Y2MoMnO7 in Fd-3m, random alloy
functional: HSE06
calculated band gap: 1.37 eV

silver niobium sulfide AgNbS3 in P-1, No. 2
functional: HSE06
calculated layer band gap: 0.64 eV

K3P6N11 in P4132, No. 213, Si-on-N substitution (Si_N), site 12d at 0.12 0.2 0.45
functional: HSE06
remark: further charges may be stable
transition level above valence band (+3/+1): 0.08 eV
transition level below conduction band (+3/+1): 5.32 eV
transition level above valence band (+1/0): 1.06 eV
transition level below conduction band (+1/0): 4.34 eV
transition level above valence band (0/-1): 2.76 eV
transition level below conduction band (0/-1): 2.64 eV

L12 hafnium trialuminide, (100) slab, terminated by 2 Al, with HfAl beneath
functional: r2SCAN
work function: 4.28 eV

aluminum arsenide, diffusion of As-site N via As vacancies, 1+ charge state
functional: r2SCAN
migration barrier (in all three dimensions): 3.15 eV
top of the highest hop in which the guest moves: 3.15 eV

intermetallic TiNiCuIn in F-43m, No. 216, (111) slab, terminated by a half layer of Cu, with Ti beneath
functional: r2SCAN
work function: 4.10 eV

Sb2S6O21 in P-1, interstitial H
functional: HSE06
transition level above valence band (+1/-1): 2.88 eV
transition level below conduction band (+1/-1): 3.09 eV

Y2CoMnO6 in P21/c, (10-1) surface, ending in O over O and O, from the bulk band edges
functional: r2SCAN+U
electron affinity: 3.86 eV

tantalum molybdenum oxide Ta2MoO6 in C2/m, No. 12, (110) slab, O-terminated, with O and Ta beneath, from the bulk band edges
functional: HSE06
ionization energy: 5.05 eV

Be2Ge2AsP3 in C2, (001) surface, ending in half a plane of As over Be
functional: r2SCAN
outer atoms move out from slab middle (As): -0.10 Å

beta-silicon triboride, P-on-Si substitution (P_Si), site 8i at 0.23 0.25 0.56
functional: r2SCAN with HSE06 band edges
remark: further charges may be stable
emission width at 300 K (hole capture at charge 0): 0.39 eV

c-indium oxide, F–vacancy defect pair (F_O–V_O)
functional: HSE06
transition level above valence band (+3/+2): 2.16 eV
transition level below conduction band (+3/+2): 0.44 eV
transition level above valence band (+2/+1): 2.26 eV
transition level below conduction band (+2/+1): 0.34 eV

AuAsTe4 in C2/m
functional: r2SCAN+rVV10
states at Fermi level with spin-orbit coupling: 0.46 per eV per atom

lutetium ruthenium oxide LuRu3O9 in P21/m, No. 11, (001) slab, terminated by 2 O, with 2 O and Ru2O beneath, from the bulk band edges
functional: r2SCAN
ionization energy: 7.01 eV

orthorhombic TiY2O5, Y-on-Ti antisite (Y_Ti)
functional: r2SCAN with HSE06 band edges
emission width at 300 K (electron capture at charge 0): 0.71 eV

L12 scandium trialuminide, dilute Zr solute
functional: r2SCAN
remark: it replaces Sc; with a chemical potential of -1.92 eV for the replaced atom
heat of solution from its element: -2.11 eV

magnesium zirconium nitride MgZrN2 in R-3m, No. 166, Al-on-Mg substitution (Al_Mg), in the growth that favours it most
functional: r2SCAN with HSE06 band edges
remark: further charges may be stable
formation energy with Fermi level in mid gap: 0.52 eV

K2LiAlP2 in Ibam, (011) surface, ending in P over K, from the bulk band edges
functional: r2SCAN
ionization energy: 3.89 eV

hafnium silicide Hf3Si2 in P4/mbm, No. 127, dilute C-on-Si substitution (C_Si)
functional: r2SCAN
heat of solution at saturation: 2.75 eV
change of volume: -9.6 Å³ per solute atom

kotoite-type Mg$_3$B$_2$O$_6$, samarium-on-magnesium substitution, 4f position, fractional coordinates 0, 0.5, 0.19
functional: r2SCAN with HSE06 band edges
remark: further charges may be stable
zero phonon line (hole capture at charge -1): 5.16 eV
relaxation energy (hole capture at charge -1): 2.02 eV
mean phonon energy (hole capture at charge -1): 104 meV
lower bound on the Huang Rhys factor (hole capture at charge -1): 19.5
classical barrier to nonradiative capture (hole capture at charge -1): 1.22 eV
emission peak if radiative (hole capture at charge -1): 3.14 eV

SrBe3O4 in P-62c, interstitial Sr
functional: r2SCAN with HSE06 band edges
unpaired electrons (charge +2): 0.00
unpaired electrons (charge +1): 1
unpaired electrons (charge 0): 0.00

strontium gallium phosphide Sr3GaP3 in Cmce, No. 64, (001) slab, Sr-terminated, with 2 Sr beneath, from the bulk band edges
functional: r2SCAN+rVV10
electron affinity: 2.44 eV

BiSrS2F in P4/nmm, No. 129, (112) slab, SrS-terminated, with Bi beneath, from the bulk band edges
functional: HSE06
ionization energy: 4.94 eV

Ti2ZnB2 in Cmmm, (001) surface, ending in ZnB2 over 2 Ti
functional: r2SCAN
work function: 4.16 eV